{"compound": "ordered BeZnS0.5Te1.5", "space_group": "Pmm2", "method": "PBEsol", "volume per atom [Å³ per atom]": 22.7}
{"compound": "GaMgTiZn", "space_group": "Pmmm", "method": "SCAN+rVV10", "volume per atom [Å³ per atom]": 15.7}
{"compound": "At6F3LaLu2", "space_group": "Cm", "method": "BEEF-vdW", "volume per atom [Å³ per atom]": 33.3}
{"compound": "CaPtSiSn2", "space_group": "I4mm", "method": "LDA+U", "volume per atom [Å³ per atom]": 21.8}